Relaxed structures from a DFT study of these cases:
- an O vacancy with added H near the interface of SiO2 on the polar faces of GaN
- an O vacancy near the interface of SiO2 on the polar faces of GaN

They can include metastable forms and reference structures, such as a clean host or a free molecule. Learned potentials proposed many of the starting structures, and made any amorphous part.

A periodic cell (Ga79H7N75O72Si33, charge +1), relaxed in r2SCAN:
266
Lattice="11.4786 0 0 -0.4415 11.4701 0 0.483 -0.349 25.1699" pbc="T T T"
N 2.304 8.867 0.43
N 8.457 7.225 0.527
N 4.593 11.135 0.606
N 9.379 4.205 0.703
N 6.248 4.902 0.744
N 3.22 5.754 0.721
N 0.115 6.503 0.719
N 5.411 8.031 0.692
N 1.891 0.484 0.836
N 1.008 3.491 0.848
N 10.711 9.586 0.823
N 7.722 10.375 0.845
N 10.313 1.208 0.906
N 7.196 1.947 0.897
N 4.11 2.744 0.964
Ga 4.071 9.368 1.216
Ga 3.719 0.905 1.348
Ga 8.011 5.452 1.272
Ga 1.878 7.084 1.263
Ga 10.254 7.759 1.258
Ga 7.195 8.572 1.333
Ga 1.031 10.112 1.31
Ga 6.759 0.136 1.384
Ga 8.977 2.453 1.435
Ga 2.761 4.017 1.437
Ga 11.12 4.761 1.362
Ga 4.996 6.222 1.373
Ga 0.565 1.725 1.493
Ga 5.878 3.209 1.524
Ga 9.456 10.91 1.494
N 10.249 7.801 3.248
N 4.089 9.341 3.221
N 6.75 0.145 3.346
N 3.677 0.915 3.331
N 11.144 4.749 3.323
N 8.056 5.521 3.263
N 4.984 6.28 3.317
N 1.895 7.071 3.251
N 7.187 8.562 3.286
N 1.02 10.095 3.277
N 0.582 1.703 3.417
N 8.95 2.463 3.391
N 5.866 3.217 3.441
N 2.763 4.003 3.372
N 9.417 10.87 3.42
Ga 3.213 5.797 3.946
Ga 0.117 6.548 3.904
Ga 8.505 7.286 3.937
Ga 5.411 8.075 3.92
Ga 2.346 8.84 3.926
Ga 10.741 9.565 3.945
Ga 1.909 0.401 3.957
Ga 10.288 1.195 4.02
Ga 7.189 1.925 4.005
Ga 4.08 2.705 3.996
Ga 0.996 3.5 3.994
Ga 9.373 4.266 3.963
Ga 6.314 5.023 3.982
Ga 7.635 10.341 3.969
Ga 4.542 11.104 3.955
N 1.893 0.406 5.916
N 7.174 1.941 5.946
N 0.995 3.489 5.931
N 9.37 4.274 5.92
N 6.305 5.032 5.937
N 3.228 5.791 5.901
N 0.123 6.548 5.884
N 8.504 7.304 5.906
N 5.425 8.076 5.899
N 2.349 8.852 5.895
N 10.745 9.58 5.905
N 7.635 10.348 5.928
N 4.544 11.114 5.926
N 10.286 1.19 5.971
N 4.075 2.72 5.951
Ga 3.649 0.918 6.543
Ga 8.939 2.48 6.53
Ga 5.856 3.241 6.543
Ga 2.748 4.021 6.548
Ga 11.146 4.758 6.532
Ga 1.901 7.064 6.502
Ga 10.266 7.815 6.541
Ga 9.413 10.845 6.541
Ga 6.756 0.152 6.562
Ga 0.595 1.698 6.558
Ga 8.057 5.541 6.594
Ga 4.983 6.302 6.569
Ga 7.188 8.574 6.566
Ga 4.111 9.335 6.566
Ga 1.015 10.106 6.564
N 1.921 7.069 8.44
N 6.767 0.162 8.525
N 3.64 0.929 8.501
N 0.61 1.695 8.522
N 8.923 2.485 8.463
N 5.843 3.254 8.497
N 2.718 4.038 8.498
N 11.141 4.742 8.486
N 10.255 7.822 8.507
N 7.197 8.588 8.538
N 1.018 10.116 8.548
N 9.433 10.839 8.498
N 8.039 5.548 8.574
N 4.991 6.307 8.553
N 4.126 9.338 8.552
Ga 10.27 1.203 9.004
Ga 4.049 2.753 9.05
Ga 0.152 6.547 9.01
Ga 7.167 1.975 9.111
Ga 9.374 4.247 9.132
Ga 2.331 8.82 9.135
Ga 4.544 11.16 9.103
Ga 1.907 0.419 9.214
Ga 0.977 3.484 9.18
Ga 6.274 5.006 9.208
Ga 3.208 5.799 9.159
Ga 8.499 7.331 9.23
Ga 5.472 8.07 9.207
Ga 10.749 9.572 9.192
Ga 7.675 10.362 9.175
N 10.242 1.226 10.885
N 3.987 2.786 10.94
N 0.215 6.548 10.888
N 7.125 1.995 11.064
N 9.352 4.232 11.082
N 3.224 5.795 11.108
N 2.366 8.82 11.091
N 7.743 10.405 11.124
N 4.532 11.181 11.087
N 0.91 3.459 11.216
N 8.485 7.34 11.233
N 10.793 9.52 11.239
N 1.931 0.425 11.288
N 6.226 4.98 11.252
N 5.496 8.101 11.276
Ga 4.116 9.38 11.464
Ga 11.106 4.86 11.616
Ga 10.336 7.64 11.65
Ga 9.543 10.944 11.643
Ga 6.797 0.198 11.652
Ga 3.744 1.068 11.715
Ga 0.443 1.601 11.697
Ga 8.919 2.434 11.659
Ga 5.717 3.136 11.705
Ga 2.721 4.014 11.791
Ga 8.033 5.498 11.754
Ga 4.936 6.311 11.787
Ga 1.882 7.033 11.789
Ga 1.089 10.057 11.914
Ga 7.278 8.732 12.137
O 10.608 6.003 13.084
O 10.992 0.343 13.165
O 4.884 2.062 13.201
H 2.777 3.97 13.317
H 1.713 6.899 13.301
O 6.606 -0.128 13.4
O 8.905 1.938 13.414
O 8.106 5.369 13.57
O 1.458 9.69 13.656
O 4.972 6.354 13.935
Si 9.817 0.88 14.211
Si 9.564 5.538 14.245
H 5.854 6.03 14.198
Si 7.047 10.299 14.24
O 8.51 10.997 14.599
Si 4.945 2.373 14.812
O 6.013 3.623 14.941
O 10.055 4.175 14.944
O 3.216 8.023 14.887
Si 2.373 9.438 14.935
O 3.53 10.584 14.951
O 3.483 2.833 15.345
O 2.858 5.419 15.29
Si 3.912 6.641 15.279
O 9.59 6.754 15.316
O 10.529 1.619 15.466
O 0.941 3.481 15.639
O 6.099 10.115 15.568
O 5.447 1.127 15.704
Si 10.851 3.153 15.913
Si 2.465 3.954 15.916
Si 4.764 11 15.929
O 7.314 5.773 16.066
Si 6.754 4.228 16.256
O 1.523 9.438 16.293
Si 8.497 6.858 16.488
O 4.771 6.724 16.656
O 8.143 8.434 16.663
O 7.889 3.215 16.755
O 10.469 9.777 16.835
O 5.606 4.364 17.393
O 10.349 3.309 17.462
O 2.601 4.11 17.489
Si 0.466 9.51 17.497
Si 8.989 9.573 17.483
O 4.313 10.709 17.451
O 8.07 10.897 17.656
O 9.094 6.379 17.902
Si 5.262 5.842 17.981
Si 8.84 3.127 18.082
O 0.494 8.102 18.314
O 0.891 10.735 18.484
O 8.622 1.729 18.832
O 6.603 6.338 18.776
Si 2.698 4.796 18.934
Si 4.88 -0.237 18.988
Si 7.999 0.247 18.985
O 4.031 5.733 19
O 9.338 9.114 18.999
O 6.409 0.26 19.133
O 8.371 4.275 19.136
Si 8.149 5.883 19.13
O 3.958 1.083 19.206
O 1.414 5.735 19.197
Si 0.988 7.243 19.605
O 2.834 3.555 19.922
Si 1.174 -0.225 20.028
O 4.019 9.997 19.976
O 2.305 7.96 20.203
O 1.642 1.302 20.28
Si 3.115 2.008 20.255
Si 9.41 10.033 20.346
O 8.114 10.99 20.325
O 10.666 11.04 20.426
O 8.633 6.543 20.505
O 11.254 7.095 20.685
Si 2.873 9.305 20.914
O 1.64 10.345 21.005
Si 9.794 7.318 21.337
O 9.48 8.901 21.476
O 3.993 2.141 21.599
O 5.338 0.013 22.337
O 3.249 8.886 22.439
Si 4.845 1.469 22.783
O 9.686 6.744 22.866
O 5.734 8.962 23.407
O 6.067 2.238 23.531
O 4.913 4.457 23.515
O 11.075 4.584 23.543
O 1.115 7.664 23.511
O 9.776 2.232 23.622
O 8.367 4.419 23.63
O 2.328 5.059 23.558
O 1.12 1.193 23.719
O 6.983 6.567 23.661
O 7.793 -0.241 23.8
O 4.289 6.908 23.802
O 8.328 8.642 23.831
Si 2.3 8.705 23.766
O 1.691 10.22 23.843
Ga 5.607 10.7 23.786
O 9.918 10.658 23.818
O 3.697 1.081 23.93
Ga 0.76 5.91 23.928
Si 9.795 3.773 24.046
Ga 6.607 4.003 23.959
Si 8.534 7.058 23.962
Ga 10.858 0.9 24.101
Si 3.778 5.386 24.093
Si 5.743 7.563 24.091
Si 2.324 0.299 24.244
Si 8.451 10.178 24.243
H 7.653 1.566 25.04
H 1.5 3.094 24.994
H 11.134 9.354 24.976
H 4.66 2.419 25.117

A periodic cell (Ga79H7N75O72Si33, charge +1), relaxed in r2SCAN:
266
Lattice="11.4786 0 0 -0.4415 11.4701 0 0.483 -0.349 25.1699" pbc="T T T"
N 2.293 8.88 0.429
N 8.451 7.238 0.52
N 4.587 11.146 0.6
N 9.37 4.218 0.704
N 6.24 4.916 0.742
N 3.211 5.768 0.72
N 0.106 6.516 0.72
N 5.404 8.043 0.689
N 1.886 0.498 0.836
N 1.001 3.507 0.847
N 10.704 9.6 0.824
N 7.716 10.382 0.837
N 10.306 1.221 0.906
N 7.188 1.96 0.892
N 4.102 2.759 0.959
Ga 4.064 9.38 1.21
Ga 3.715 0.92 1.341
Ga 8.003 5.467 1.268
Ga 1.869 7.097 1.262
Ga 10.246 7.773 1.255
Ga 7.189 8.581 1.328
Ga 1.024 10.127 1.31
Ga 6.753 0.147 1.375
Ga 8.968 2.467 1.432
Ga 2.754 4.032 1.436
Ga 11.111 4.775 1.362
Ga 4.988 6.235 1.37
Ga 0.558 1.741 1.489
Ga 5.871 3.223 1.52
Ga 9.447 10.922 1.49
N 1.887 7.087 3.25
N 10.242 7.818 3.249
N 4.082 9.357 3.217
N 6.744 0.162 3.339
N 3.674 0.933 3.324
N 11.137 4.768 3.324
N 8.049 5.54 3.263
N 4.976 6.297 3.315
N 7.18 8.577 3.283
N 1.014 10.111 3.277
N 0.577 1.723 3.413
N 8.942 2.483 3.388
N 5.861 3.235 3.437
N 2.758 4.021 3.372
N 9.409 10.886 3.417
Ga 1.907 0.421 3.947
Ga 3.206 5.816 3.947
Ga 0.11 6.567 3.904
Ga 8.498 7.304 3.938
Ga 5.403 8.091 3.918
Ga 2.341 8.855 3.924
Ga 10.734 9.582 3.943
Ga 4.536 11.12 3.95
Ga 10.281 1.215 4.009
Ga 7.182 1.942 4.001
Ga 4.076 2.722 3.992
Ga 0.99 3.519 3.992
Ga 9.366 4.286 3.961
Ga 6.306 5.041 3.98
Ga 7.625 10.358 3.962
N 1.893 0.429 5.903
N 7.167 1.962 5.943
N 4.074 2.742 5.947
N 0.989 3.513 5.93
N 9.364 4.298 5.921
N 6.297 5.054 5.936
N 3.22 5.816 5.902
N 0.116 6.572 5.887
N 8.498 7.327 5.913
N 5.418 8.094 5.897
N 2.346 8.865 5.894
N 10.739 9.602 5.907
N 7.624 10.369 5.922
N 4.539 11.132 5.922
N 10.279 1.214 5.959
Ga 3.647 0.941 6.538
Ga 0.59 1.716 6.543
Ga 8.932 2.502 6.522
Ga 5.853 3.265 6.545
Ga 2.748 4.043 6.544
Ga 11.142 4.783 6.532
Ga 1.893 7.081 6.515
Ga 10.263 7.836 6.543
Ga 1.019 10.13 6.547
Ga 9.401 10.874 6.522
Ga 6.748 0.175 6.56
Ga 8.046 5.56 6.593
Ga 4.975 6.323 6.576
Ga 7.175 8.597 6.563
Ga 4.106 9.353 6.568
N 6.76 0.189 8.525
N 3.644 0.955 8.495
N 0.607 1.709 8.503
N 8.917 2.513 8.456
N 5.846 3.283 8.502
N 2.725 4.063 8.487
N 11.139 4.77 8.49
N 1.904 7.086 8.46
N 10.252 7.855 8.527
N 7.179 8.615 8.539
N 1.031 10.147 8.524
N 9.415 10.879 8.477
N 8.029 5.57 8.582
N 4.982 6.33 8.556
N 4.121 9.356 8.552
Ga 10.266 1.237 8.991
Ga 4.051 2.779 9.048
Ga 0.146 6.563 9.042
Ga 7.165 2.001 9.116
Ga 9.372 4.268 9.124
Ga 2.328 8.842 9.139
Ga 10.754 9.644 9.13
Ga 4.537 11.177 9.105
Ga 1.914 0.446 9.203
Ga 0.988 3.498 9.153
Ga 6.253 5.035 9.232
Ga 3.207 5.82 9.187
Ga 8.475 7.358 9.196
Ga 5.457 8.083 9.239
Ga 7.664 10.39 9.17
N 10.24 1.269 10.875
N 4.001 2.817 10.936
N 0.154 6.577 10.955
N 7.133 2.02 11.074
N 0.929 3.46 11.149
N 9.352 4.256 11.077
N 3.208 5.817 11.119
N 2.354 8.839 11.089
N 7.74 10.43 11.119
N 4.526 11.198 11.087
N 8.478 7.375 11.249
N 10.807 9.627 11.164
N 1.944 0.453 11.278
N 6.231 5.021 11.284
N 5.485 8.115 11.281
Ga 10.312 7.816 11.435
Ga 4.109 9.392 11.473
Ga 6.785 0.22 11.649
Ga 11.132 4.821 11.611
Ga 9.528 10.997 11.629
Ga 3.755 1.101 11.718
Ga 0.458 1.627 11.662
Ga 8.923 2.455 11.674
Ga 5.723 3.169 11.711
Ga 8.045 5.526 11.67
Ga 2.717 4.036 11.785
Ga 1.874 7.053 11.824
Ga 1.105 10.096 11.917
Ga 4.898 6.329 11.967
Ga 7.228 8.77 12.147
O 10.993 0.335 13.145
O 4.894 2.063 13.188
H 2.708 3.919 13.306
O 10.965 5.458 13.312
H 1.696 6.96 13.33
O 6.62 -0.085 13.403
O 8.989 2.004 13.446
O 8.34 5.307 13.566
O 1.441 9.694 13.652
O 4.871 6.321 13.819
Si 9.847 0.875 14.221
H 7.595 5.49 14.176
Si 7.04 10.321 14.237
Si 9.842 5.363 14.397
O 8.509 11.007 14.583
Si 4.965 2.355 14.805
O 6.117 3.531 14.939
O 3.182 8.005 14.929
Si 2.368 9.411 14.929
O 3.53 10.561 14.923
Si 3.944 6.591 15.132
O 3.509 2.846 15.312
O 9.936 4.069 15.306
O 2.815 5.41 15.287
O 9.707 6.699 15.297
O 10.576 1.523 15.514
O 6.101 10.116 15.564
O 5.427 1.101 15.705
O 0.938 3.426 15.729
Si 2.477 3.949 15.912
Si 4.745 10.975 15.921
O 7.451 5.65 15.973
Si 10.887 3.014 16.087
Si 6.807 4.132 16.281
O 1.504 9.473 16.281
O 4.815 6.659 16.545
Si 8.588 6.782 16.47
O 8.204 8.35 16.641
O 10.461 9.775 16.848
O 7.899 3.111 16.858
O 5.642 4.333 17.372
O 4.28 10.686 17.44
O 2.671 4.053 17.485
Si 0.468 9.518 17.495
Si 8.99 9.522 17.49
O 10.386 3.086 17.64
O 8.043 10.826 17.686
Si 5.278 5.837 17.891
O 9.152 6.279 17.886
Si 8.839 3.022 18.193
O 0.503 8.111 18.319
O 0.891 10.746 18.48
O 6.647 6.315 18.676
Si 2.74 4.788 18.904
O 4.07 5.733 18.946
Si 4.834 -0.263 18.979
Si 7.96 0.153 19.031
O 8.567 1.645 18.957
O 9.343 9.051 19.002
O 1.445 5.726 19.13
Si 8.165 5.838 19.112
O 6.372 0.18 19.155
O 3.945 1.081 19.192
O 8.386 4.229 19.19
Si 0.992 7.211 19.584
O 2.842 3.564 19.924
Si 1.149 -0.226 20.023
O 3.95 9.988 19.97
Si 3.11 2.01 20.247
O 2.287 7.921 20.232
O 1.641 1.291 20.293
Si 9.415 9.984 20.342
O 8.069 10.867 20.357
O 10.624 11.053 20.38
O 8.622 6.538 20.478
O 11.254 7.006 20.655
Si 2.824 9.288 20.92
O 1.57 10.306 21.008
Si 9.806 7.273 21.317
O 9.56 8.865 21.475
O 3.99 2.14 21.59
O 5.334 0.017 22.332
O 3.227 8.899 22.447
Si 4.841 1.473 22.777
O 9.673 6.717 22.853
O 5.734 8.969 23.401
O 6.06 2.244 23.527
O 4.902 4.461 23.518
O 11.072 4.585 23.547
O 1.093 7.677 23.517
O 9.764 2.24 23.625
O 8.358 4.423 23.63
O 2.319 5.074 23.558
O 1.114 1.212 23.723
O 6.979 6.577 23.658
O 7.789 -0.233 23.797
O 4.285 6.916 23.797
Si 2.277 8.718 23.771
O 8.34 8.65 23.809
O 1.669 10.233 23.849
Ga 5.604 10.707 23.779
O 9.916 10.67 23.814
O 3.693 1.085 23.926
Ga 0.749 5.919 23.927
Si 8.531 7.065 23.949
Si 9.786 3.781 24.047
Ga 6.598 4.009 23.955
Ga 10.852 0.912 24.099
Si 3.771 5.397 24.092
Si 5.738 7.572 24.087
Si 2.316 0.312 24.244
Si 8.449 10.185 24.233
H 7.647 1.58 25.035
H 1.492 3.113 24.993
H 11.128 9.367 24.976
H 4.651 2.437 25.112

A periodic cell (Ga79H7N75O72Si33, charge +1), relaxed in r2SCAN:
266
Lattice="11.4786 0 0 -0.4415 11.4701 0 0.483 -0.349 25.1699" pbc="T T T"
N 2.31 8.872 0.427
N 8.465 7.226 0.523
N 4.603 11.143 0.605
N 9.389 4.207 0.705
N 6.257 4.907 0.742
N 3.23 5.759 0.72
N 0.123 6.505 0.723
N 5.419 8.039 0.688
N 1.902 0.489 0.838
N 10.72 9.592 0.826
N 7.731 10.382 0.85
N 10.324 1.212 0.908
N 7.208 1.952 0.897
N 1.02 3.496 0.85
N 4.123 2.749 0.964
Ga 4.08 9.375 1.212
Ga 8.022 5.455 1.271
Ga 1.888 7.09 1.261
Ga 10.263 7.764 1.256
Ga 7.206 8.575 1.33
Ga 1.042 10.117 1.311
Ga 6.768 0.141 1.387
Ga 3.73 0.911 1.35
Ga 8.988 2.456 1.439
Ga 2.774 4.022 1.436
Ga 11.13 4.764 1.365
Ga 5.008 6.229 1.369
Ga 0.575 1.73 1.495
Ga 5.892 3.214 1.524
Ga 9.465 10.915 1.498
N 1.911 7.079 3.248
N 10.264 7.808 3.248
N 4.106 9.349 3.218
N 3.694 0.921 3.332
N 11.16 4.754 3.327
N 8.073 5.526 3.262
N 5.003 6.287 3.313
N 7.204 8.568 3.285
N 1.036 10.102 3.279
N 6.768 0.152 3.35
N 0.598 1.709 3.42
N 8.968 2.468 3.395
N 5.886 3.222 3.44
N 2.781 4.009 3.372
N 9.433 10.877 3.424
Ga 3.232 5.806 3.94
Ga 0.134 6.556 3.899
Ga 8.521 7.291 3.937
Ga 5.428 8.081 3.919
Ga 2.365 8.847 3.923
Ga 10.757 9.571 3.946
Ga 1.927 0.409 3.96
Ga 10.305 1.202 4.024
Ga 7.208 1.931 4.012
Ga 4.102 2.711 3.995
Ga 1.014 3.506 3.995
Ga 9.388 4.271 3.966
Ga 6.332 5.03 3.981
Ga 7.651 10.346 3.973
Ga 4.561 11.108 3.956
N 1.918 0.416 5.921
N 4.105 2.726 5.949
N 1.019 3.498 5.935
N 9.388 4.279 5.924
N 6.329 5.039 5.935
N 3.253 5.802 5.891
N 0.146 6.56 5.877
N 8.524 7.308 5.907
N 5.449 8.084 5.898
N 2.375 8.86 5.891
N 10.766 9.59 5.907
N 7.659 10.355 5.935
N 4.571 11.12 5.927
N 10.31 1.198 5.979
N 7.2 1.948 5.955
Ga 3.68 0.926 6.541
Ga 8.966 2.486 6.543
Ga 2.782 4.033 6.535
Ga 11.165 4.773 6.52
Ga 1.926 7.071 6.498
Ga 10.287 7.822 6.538
Ga 9.436 10.856 6.548
Ga 6.78 0.16 6.568
Ga 0.618 1.706 6.562
Ga 5.885 3.252 6.551
Ga 8.076 5.546 6.603
Ga 5.008 6.309 6.57
Ga 7.21 8.578 6.57
Ga 4.137 9.341 6.57
Ga 1.04 10.111 6.557
N 1.951 7.076 8.433
N 6.798 0.171 8.535
N 3.683 0.937 8.5
N 0.64 1.709 8.541
N 8.958 2.487 8.483
N 5.88 3.267 8.505
N 2.767 4.055 8.478
N 11.161 4.763 8.47
N 5.023 6.315 8.542
N 10.277 7.831 8.501
N 7.225 8.591 8.544
N 1.047 10.121 8.538
N 9.46 10.854 8.511
N 8.063 5.55 8.585
N 4.158 9.345 8.556
Ga 10.298 1.208 9.03
Ga 0.181 6.563 9.004
Ga 7.195 1.985 9.123
Ga 4.086 2.766 9.05
Ga 1.023 3.534 9.126
Ga 9.403 4.256 9.139
Ga 2.362 8.824 9.131
Ga 4.579 11.162 9.117
Ga 1.956 0.415 9.185
Ga 6.29 5.023 9.245
Ga 3.25 5.816 9.169
Ga 8.527 7.331 9.23
Ga 5.498 8.063 9.222
Ga 10.777 9.578 9.186
Ga 7.7 10.364 9.175
N 10.305 1.23 10.946
N 4.026 2.796 10.937
N 0.241 6.567 10.88
N 7.165 1.999 11.081
N 0.969 3.533 11.146
N 9.39 4.234 11.09
N 3.265 5.817 11.096
N 2.392 8.835 11.084
N 7.771 10.404 11.129
N 4.573 11.182 11.111
N 10.824 9.522 11.205
N 1.978 0.436 11.281
N 6.24 4.999 11.27
N 8.516 7.337 11.25
N 5.523 8.098 11.266
Ga 0.568 1.704 11.48
Ga 4.145 9.372 11.457
Ga 11.137 4.889 11.613
Ga 10.373 7.654 11.646
Ga 6.831 0.204 11.667
Ga 3.793 1.085 11.736
Ga 8.953 2.446 11.682
Ga 5.752 3.158 11.713
Ga 9.573 10.923 11.665
Ga 2.778 4.056 11.776
Ga 8.042 5.489 11.781
Ga 1.923 7.037 11.789
Ga 1.105 10.06 11.903
Ga 4.936 6.316 11.977
Ga 7.274 8.705 12.051
O 10.682 6.002 13.108
O 4.891 2.003 13.186
O 10.813 0.05 13.287
H 2.772 3.945 13.298
H 1.733 6.926 13.296
O 6.763 -0.083 13.442
O 8.88 1.892 13.438
O 8.201 5.286 13.568
O 1.398 9.666 13.643
O 4.779 6.459 13.809
Si 9.814 0.887 14.234
Si 6.918 10.145 14.236
Si 9.626 5.532 14.258
Si 4.952 2.336 14.799
O 6.051 3.545 14.892
O 8.449 10.96 14.855
O 10.111 4.183 14.992
Si 2.276 9.432 14.958
O 3.44 10.584 14.955
O 3.052 8.015 15.057
Si 3.894 6.632 15.156
O 3.498 2.808 15.326
O 2.829 5.39 15.294
O 9.597 6.777 15.308
H 9.125 10.372 15.257
O 10.544 1.6 15.472
O 5.962 10.018 15.543
O 5.435 1.075 15.688
O 0.966 3.412 15.667
Si 2.487 3.934 15.915
Si 4.673 10.972 15.936
Si 10.879 3.137 15.95
O 7.364 5.721 16.053
Si 6.756 4.202 16.199
O 1.353 9.595 16.265
Si 8.493 6.823 16.481
O 4.771 6.696 16.562
O 7.881 3.178 16.734
O 8.088 8.398 16.686
O 10.304 9.814 16.841
O 5.596 4.342 17.323
O 10.338 3.255 17.486
O 2.612 4.037 17.497
Si 0.341 9.57 17.494
O 4.26 10.719 17.471
Si 8.867 9.524 17.579
O 7.912 10.821 17.725
Si 5.24 5.835 17.881
O 9.1 6.381 17.907
Si 8.809 3.097 18.073
O 0.415 8.143 18.274
O 0.723 10.783 18.509
O 6.583 6.319 18.709
O 8.582 1.695 18.827
Si 2.684 4.804 18.902
O 4.025 5.726 18.933
Si 4.801 -0.204 19.002
Si 7.909 0.242 19.037
O 8.348 4.258 19.115
O 1.396 5.765 19.108
Si 8.116 5.868 19.103
O 9.307 9.116 19.068
O 6.323 0.306 19.191
O 3.866 1.111 19.191
Si 0.934 7.256 19.544
O 2.775 3.597 19.951
O 3.943 10.03 19.981
Si 1.087 -0.193 20.066
O 2.239 7.981 20.159
O 1.584 1.325 20.32
Si 3.055 2.042 20.264
Si 9.352 10.05 20.416
O 8.035 10.978 20.372
O 8.582 6.537 20.487
O 10.585 11.083 20.508
O 11.203 7.088 20.631
Si 2.802 9.31 20.898
O 1.561 10.343 21.003
Si 9.754 7.303 21.314
O 9.448 8.887 21.509
O 3.969 2.144 21.59
O 5.33 0.022 22.335
O 3.211 8.873 22.409
Si 4.836 1.481 22.771
O 9.666 6.729 22.846
O 5.719 8.972 23.402
O 6.064 2.248 23.513
O 4.918 4.469 23.511
O 11.078 4.589 23.543
O 1.099 7.672 23.522
O 9.78 2.234 23.624
O 8.372 4.421 23.635
O 2.331 5.067 23.561
O 1.123 1.195 23.721
O 6.979 6.571 23.657
O 7.798 -0.242 23.797
O 4.286 6.919 23.801
O 8.324 8.64 23.845
Si 2.294 8.706 23.761
O 1.704 10.228 23.843
Ga 5.609 10.713 23.781
O 9.92 10.658 23.817
O 3.698 1.097 23.93
Ga 0.762 5.913 23.932
Si 9.801 3.775 24.049
Ga 6.61 4.008 23.954
Si 8.532 7.054 23.957
Ga 10.862 0.901 24.103
Si 3.782 5.394 24.092
Si 5.743 7.573 24.086
Si 2.331 0.307 24.247
Si 8.455 10.178 24.248
H 7.669 1.57 25.04
H 1.511 3.099 24.996
H 11.143 9.359 24.978
H 4.673 2.421 25.117
